Simulation summary

Crystal, Space group, Theory, Result
GaPa3N6, "Cmc21, no. 36", r2SCANh, high-frequency dielectric constant 8.48; frequency of the lowest-lying optic mode at the zone centre 72 cm-1; highest phonon frequency at Γ with the non-analytical term correction 738 cm-1
BiTa7O19, "P-6c2, no. 188", HSE06, high-frequency dielectric constant 5.02; frequency of the lowest-lying optic mode at the zone centre 41 cm-1; highest phonon frequency at Γ with the non-analytical term correction 1010 cm-1
LaNF2, "Immm, no. 71", r2SCANh, high-frequency dielectric constant 2.37; frequency of the lowest-lying optic mode at the zone centre 55 cm-1; highest phonon frequency at Γ with the non-analytical term correction 1554 cm-1
Ba2FeSbS5, "Pnma, no. 62", "PBEsol+U, on the structure from r2SCAN+rVV10", high-frequency dielectric constant 7.33